Simulation summary

According to HISS, P on Hf's site in monoclinic HfO2 (space group P21/c) (net spin 1 μB at charge 0 and 0 μB at charge -1) (remark: one charge is never the lowest (negative U); such values missed their lab check) has a vertical emission energy if radiative (electron capture at charge 0) of 1.76 eV and a vertical photoionization energy (electron release from charge -1) of 4.67 eV.